Within r2SCAN, an O atom (bonded to 3 In and 1 Zn at 1.89 to 2.32 Å) in a-InGaZnO4 (cooling rate 270 K/ps) (defect-free, quenched sample 4) (remark: such values missed their lab check; a learned potential made the glass) is found to have a quadrupole coupling C_Q of ¹⁷O of 2.63 MHz and a field-gradient asymmetry η of 0.85.